| compound | symmetry | case | theory | remark | result |
|---|---|---|---|---|---|
| monoclinic ZrO$_{2}$ | P2$_{1}$/c | $\mathrm{Cl_{O}}$–$\mathrm{La_{Zr}}$ complex, charge state +2, at the O site coordinated by 3 Zr at 2.05–2.16 Å | r²SCAN | such values missed their lab check, which had only other elements | initial-state Zr 3d core-level shift ΔE$_{B}$ with respect to the perfect crystal for the atom at 2.9 Å from the defect centre 0.62 eV; initial-state Zr 3d core-level shift ΔE$_{B}$ with respect to the perfect crystal for the atom at 3.0 Å from the defect centre 0.42 eV; initial-state Zr 3d core-level shift ΔE$_{B}$ with respect to the perfect crystal for the atom at 3.3 Å from the defect centre 0.54 eV |
| amorphous In-Ga-Zn oxide (In:Ga:Zn = 10:1:1) | - | Ga atom (bonded to 5 O; 2.84 Å from the defect) at an O vacancy holding one H (charge +1; as H on metal; the missing O was bonded to 2 Ga and 1 Zn; nearest metals Ga at 1.8 Å, Zn at 1.9 Å, Ga at 2.8 Å, Ga at 3.2 Å and In at 3.5 Å) | r²SCAN | not checked against measurements; a learned potential made the glass; without the cell's charged background, about 0.2 eV higher per unit of positive charge; with the core hole its sign may differ | ΔE$_{B}$(Ga 1s, initial state) with respect to the pristine-film Ga average 0.06 eV; defect-induced initial-state shift in the Ga 1s binding energy of the same atom -0.09 eV |